DFT results

Task: estimate the r²SCAN result for Ga3ZnKP4 in P3m1.
Answer: bulk modulus 62 GPa

Q: What does r2SCAN+U give for LaTiB2O6 in P21/m?
A: The bulk modulus is 149 GPa.

Task: estimate the r2SCAN+rVV10 result for MgAl2SiAs4 in I-4.
Answer: bulk modulus 72 GPa

Q: What does r2SCAN+U give for V2TiO7 in Pbca?
A: The bulk modulus is 52 GPa.